Simulation summary

[r2SCAN] baddeleyite (ZrO2): density = 5.78 g/cm³, energy above competing phases = -364 meV/atom, cohesive energy = 7.53 eV/atom [experiment: density = 5.82 g/cm³ (monoclinic), cohesive energy = 7.562 eV per atom (monoclinic, 0 K)]
[r2SCAN] σ-Ta11Pt4, (310) face: work function = 4.46 eV
[r²SCAN+rVV10] monoclinic As4 S4 (C2/c), (110) face: ionization potential = 5.75 eV
[r²SCAN+rVV10] tetragonal K3 O4 V1 (I-42m), (100) face (remark: a learned potential puts a cut that couldn't be used 0.11 J/m² lower; the crystal distorts in a learned potential): semilocal electron affinity = 2.00 eV, semilocal ionisation energy = 6.22 eV
[the study of a defect (r²SCAN, against HSE06's band edges, with one trapped carrier's self-interaction removed)] tetragonal Mg2 S1 Se1 (P-4m2), O interstitial (O_i): defect's formation energy in mid-gap, under the growth that favours it = 1.95 eV, interstitial's formation energy in mid-gap, from its element = -1.09 eV
[r2SCAN] tetragonal Ag2 S4 Sn1 Zn1 (I-4): electronic permittivity by r2SCAN = 6.76
[r²SCAN+rVV10] Ni4Be3Ge (P4/mmm): formation energy = -0.36 eV per atom
[r²SCAN, against HSE06's band edges] bixbyite In2O3 (Ia-3), interstitial Te: defect's deepest level, from the nearer band edge = 1.25 eV
[DD-r²SCANH with spin-orbit coupling] rhombohedral Ba2 Cl1 N1 (R-3m): excess of the least direct gap over the band gap by DD-r2SCANH = 0.00 eV
[HSE06] orthorhombic Ca7 N6 Sn1 (Ibam): net magnetic moment = 0.00 μB per atom
[r2SCAN] monoclinic Mg11 Pd1 Sr1 (C2/m): bulk modulus = 41 GPa
[DD-r²SCANH with spin-orbit coupling] cubic As4 Si3 (P-43m): computed band gap = 0.93 eV
[HSEsol] monoclinic C1 Sb31 Si16 Zn16 (C2): computed band gap = 0.00 eV
[r²SCAN+rVV10] WCd3Zn4Sn8Sb16 (I-4): computed band gap = 0.00 eV
[LDA] tetragonal Cu1 P1 Zr4 (P4/mcc), compare: mixture: volume in LDA = 17.77 Å³ per atom, formation energy in LDA = -0.628 eV per atom
[r²SCAN+rVV10] monoclinic As3 Cd2 P1 Sn2 (C2), (100) face: surface energy = 0.75 J/m²